SevenNet-0 (machine-learned potential) run on tetragonal Pd₅Mn₂Sb [No. 139] finished: volume = 15.4 Å³/atom
DFT-r2SCAN run on monoclinic GeTa₂Se₄ [No. 12] finished: volume = 21.6 Å³/atom
BEEF-vdW run on Mn2NiZnC [P4/mmm], spins parallel finished: volume = 11.4 Å³/atom
DFT-PBEsol run on NbOs3 [Pm-3m] finished: volume = 14.7 Å³/atom